First-principles data

transition-state theory on r2SCAN+rVV10 predicts that the reaction RuCpEt(CO)2 → Ru(C5H5)Et(CO)* + CO (RuCpEt(CO)2 = dicarbonyl(cyclopentadienyl)(ethyl)ruthenium) at a full inhibitor layer of (dimethylamino)trimethylsilane (bound by SiMe3(NMe2) + H* → SiC3H9* + C2H7N; 2.8 per nm²) on OH-terminated amorphous SiO2 (4.1 OH nm⁻²) (1.45 nm² supercell, gas pressure 10 Pa) (remark: not checked against measurements; from a constrained structure, not a true saddle; one patch of a glass that a learned potential made; the slab has a lower form; with estimated vibrations) has a log10 of the prefactor of the reaction from the adsorbed state in s⁻¹ at 250 °C of 13.1 and a log10 of the forward rate constant from the adsorbed state (s⁻¹) at 250 °C of -31.8.
B3LYP-D4/C-PCM predicts that transition state 3 in the aqueous-phase Ge–O scission of the GeO2 model cluster GeCl2(OH)-OGeH3 by HCl (3 further explicit waters, etchant at 1 mol/L, its parts already together, associative path; at this point: Ge-O breaks) has a Ge–O distance to the leaving group of 2.563 Å and an imaginary frequency magnitude of 33 cm^-1.